At the harmonic transition-state theory on optB88-vdW//rev-vdW-DF2 level, the dissociation of adsorbed CH3OH into adsorbed CH3O and H on N(CH3)2-precovered Mo(110) (4.5 N(CH3)2 per nm²) (surface cell area 1.12 nm²) (remark: the same calculation in rev-vdW-DF2 missed its lab check on clean surfaces' barriers; the layer rearranges into a higher form than its reference, and a lower one may exist) shows a lg(k_fwd/s⁻¹) at 200 °C of 10.6, a lg(k_fwd/s⁻¹) at 300 °C of 10.8, a lg(k_fwd/s⁻¹) at 400 °C of 11.0 and a common logarithm of the rate constant of the back reaction in s⁻¹ per site, at 300 °C and unit coverages of -3.1.

At the harmonic transition-state theory on RPBE//rev-vdW-DF2 level, the reaction (CH3)2NNH2* → N(CH3)2* + NH2* on Ru(0001) precovered with 1.3 PhEt per nm² (1.59 nm² cell, PhEt: ethylbenzene) (remark: may be too fast, as any rise to the separated fragments isn't counted) shows a lg(k_fwd/s⁻¹) at 200 °C of 8.6, a lg(k_fwd/s⁻¹) at 300 °C of 9.5 and a lg(k_fwd/s⁻¹) at 400 °C of 10.1.

According to harmonic transition-state theory on optB88-vdW//rev-vdW-DF2, the reaction Rh(cod)(Cp)* → Rh(cod)* + (Cp)* on Rh(111) precovered with 5.7 NH per nm² (1.57 nm² cell, cod: 1,5-cyclooctadiene) (remark: the same calculation in rev-vdW-DF2 missed its lab check on clean surfaces' barriers; the barrier may be too high, as the path starts above the reactants' lowest state; a lower path may have been missed; may be too fast, as any rise to the separated fragments isn't counted) has a lg(k_fwd/s⁻¹) at 200 °C of -11.4, a lg(k_fwd/s⁻¹) at 300 °C of -7.1, a lg(k_fwd/s⁻¹) at 400 °C of -4.1 and a log10 of the reactive sticking probability at 300 °C, assuming no blocking by the layer of -14.6.

According to harmonic transition-state theory on RPBE//rev-vdW-DF2, the reaction C2H4* → CH2CH* + H* on Ir(100) has a lg(k_fwd/s⁻¹) at 200 °C of 9.2, a lg(k_fwd/s⁻¹) at 300 °C of 9.8, a lg(k_fwd/s⁻¹) at 400 °C of 10.2, a common logarithm of the rate constant of the back reaction in s⁻¹ per site, at 300 °C and unit coverages of 6.6 and a log10 of the fraction of gas-phase collisions with the surface that lead to reaction at 300 °C of -0.1.